{"compound": "Sr2GeO4 (strontium orthogermanate)", "space_group": "Fddd", "method": "HSE06 hybrid DFT", "calculated E_gap [eV]": 5.23}